First-principles data

ZnAsS3 in C2/m, No. 12 | HSE06+D3 | minimum first-shell coordination distance d_min of Zn: 2.561 Å | maximum first-shell bond length around zinc: 2.581 Å
Zn2HfO4 in C2/m, No. 12 | hybrid DFT (HSE06) | minimum first-shell coordination distance d_min of Zn: 1.897 Å | maximum first-shell bond length around zinc: 2.051 Å
SrZn2F6 in C2/m, No. 12 | DFT (r2SCAN) | minimum first-shell coordination distance d_min of Zn: 1.959 Å | maximum first-shell bond length around zinc: 2.122 Å
PdAuZn in Cm, No. 8 | DFT (r2SCAN) | minimum first-shell coordination distance d_min of Zn: 2.625 Å | maximum first-shell bond length around zinc: 2.959 Å
Sr5CaAg4Zn2 in C2/m, No. 12 | DFT (r2SCAN) | minimum first-shell coordination distance d_min of Zn: 3.330 Å | maximum first-shell bond length around zinc: 3.349 Å
Zn7Se4S2Te in Cm, No. 8 | hybrid DFT (HSE06) | minimum first-shell coordination distance d_min of Zn: 2.346 Å | maximum first-shell bond length around zinc: 2.636 Å